Simulation summary

## Si(111) with every top Si atom bearing a single H, etch step (*Si)2SiBr2 + Br(g) → (*Si)SiBr3 + *Si• (Br• breaking the Si-Si back bond; once the site has reacted with 1 HBr), 1.15 nm² cell
RPBE//r2SCAN+rVV10 results
remark: r2SCAN+rVV10 missed its lab check on barriers; its electronic state is in doubt; semilocal DFT tends to lower or remove radicals' barriers; the path was followed in a higher electronic state; the saddle covers only a later part of the step; the saddle covers only part of the step
activation energy of the reverse reaction: 0.38 eV